First-principles data

Calculations on P4/nmm BiOBr(001) on P4/nmm NdSF(001) with r2SCAN+rVV10 with HSE06 band edges (remark: 4f levels left out) yield a valence offset (film less substrate) of -1.44 eV and a conduction offset (film less substrate) of -0.699 eV.

With a dielectric-dependent hybrid with spin–orbit coupling, we obtain for the β-In0.25Ga1.75O3/β-Al0.25In0.5Ga1.25O3 interface on β-Ga2O3(010) an electron barrier from the first layer into the second of -0.0941 eV, a calculated first layer's gap of 4.85 eV and a calculated second layer's gap of 4.58 eV.

With r2SCAN+rVV10, we obtain for bixbyite Gd2O3(110) on a cubic Cs2SnCl6(110) substrate a work of separation of 0.307 J/m², a shortest distance across of 2.81 Å and an interface dipole of -0.578 eV.

With r2SCAN+rVV10, we obtain for P42/ncm AuI(001) on P63mc CdSe(10-10) a work of separation of 0.237 J/m², a shortest distance across of 3.68 Å and an interface dipole of -0.304 eV.